Formula	System	Method	Remark	Result
otherwise uncovered (001) face of silicon in its 2×1 reconstruction	band of the Sn-H stretch of SnH bonded to three Si (one mode per cell) at the reacting site before the step Cl* + H* → HCl(g) (at neighbouring atoms of two dimers in one row (Si-Cl and Sn-H)), slab model with a cell area of 2.4 nm²	GGA-PBEsol	-	wave number (harmonic) 1812 1/cm
wurtzite ZnO	Ag(Zn)–H(i), charge 0, Cs symmetry, local vibrational mode: the 2nd highest of 4, a bend or wag of H across its bond to O	PBEsol at r2SCAN's lattice	-	wave number within the harmonic approximation 737 1/cm
hexagonal La2O3	H(i) center, charge +1, Cs symmetry, local vibrational mode: the 2nd highest of 3, a bend or wag of H across its bond to O	r²SCAN	the structure may be metastable in r2SCAN	wave number within the harmonic approximation 1149 1/cm; harmonic LVM frequency ω after D-for-H substitution at the defect 817 1/cm
β-Si3N4	C(Si)–Ti(Si), charge +1, C1 symmetry, local vibrational mode: the 2nd highest of 2	r²SCAN	-	wave number within the harmonic approximation 1267 1/cm; harmonic LVM frequency (defect carbon as ¹³C instead of ¹²C) 1237 1/cm